Calculated properties

| crystal | case | functional | remark | result |
|---|---|---|---|---|
| HCHO* → CH$_2$* + O* reaction on toluene-precovered (1.1 toluene/nm²) Mo(110) | 1.75 nm² cell | harmonic transition-state theory on rev-vdW-DF2 | this method missed its lab check on clean surfaces' barriers; any barrier to entering the layer is left out | log10 of the reactive sticking probability at 300 °C, assuming no blocking by the layer 0.0 |
| reaction Rh(EtCp)(cod)* → Rh(cyclo[CCH2CH2CHCHCH2CH2CH])(EtCp)* + H* on Rh(100) | cod: 1,5-cyclooctadiene | harmonic transition-state theory on r2SCAN+rVV10//rev-vdW-DF2 | the same calculation in rev-vdW-DF2 missed its lab check on barriers; the path may rise further; only an estimate, as no saddle converged; further bonds break past the saddle | log10 of the reactive uptake coefficient per gas-surface collision at T = 300 °C 0.0 |
| reaction Ir(C2H4)2(acac)* → Ir(C2H4)(acac)* + C2H4* on Ir(211) precovered with 2.2 Si per nm² | 1.82 nm² cell, acac: acetylacetonate | harmonic transition-state theory on r2SCAN+rVV10//rev-vdW-DF2 | the same calculation in rev-vdW-DF2 missed its lab check on clean surfaces' barriers; only an estimate, as no saddle converged; may be too fast, as any rise to the separated fragments isn't counted | log10 of the reactive uptake coefficient per gas-surface collision at T = 300 °C 0.0 |
| SiH$_3$CH$_3$(ads) → SiH$_2$CH$_3$(ads) + H(ads) on Si-terminated CoSi$_2$(111), PF$_3$-precovered at 1.8 nm⁻² | 1.12 nm² cell | harmonic transition-state theory on RPBE//rev-vdW-DF2 | any barrier to entering the layer is left out | log10 of the reactive sticking probability at 300 °C, assuming no blocking by the layer -10.2 |